First-principles data

amorphous InGaZnO4 (cooled at 270 K/ps), O atom (neighbours Ga at 1.81 Å (which has 3 O), Zn at 1.98 Å (4 O), In at 2.12 Å (5 O); 2.85 Å from the defect) at an O vacancy (charge +1; the missing O was bonded to 1 In, 1 Ga and 2 Zn; nearest metals Ga at 1.9 Å, In at 2.2 Å, Zn at 2.4 Å, Zn at 2.6 Å and Ga at 3.4 Å) by r²SCAN (remark: a learned potential made the glass; this form is never the stable one in HSE06) → net s spin on the atom (in its PAW sphere) 0.005 electrons, net p spin on the atom (in its PAW sphere) 0.051 electrons